Simulation summary

the reaction Mo(CH2CHCH2)(CO)* → Mo(CH2CHCH2)* + CO* on Mo(110); rev-vdW-DF2; length of the breaking Mo-C bond in the transition state: 2.81 Å; magnitude of the TS imaginary frequency with the slab atoms held fixed: 44 cm^-1; q_Bader(ads) at the TS: -1.42 e; zero-point energy correction to the forward activation energy: -0.01 eV